Simulation summary

When manganese aluminum (Pnma) is calculated with DFT-r2SCAN, the logarithmic derivative of the magnetic moment with respect to volume is 0.94 and the incompressibility K is 97.4 GPa. When Ti2CoIn (C2/m) is calculated with DFT-r2SCAN, the logarithmic derivative of the magnetic moment with respect to volume is 3.93 and the incompressibility K is 110 GPa.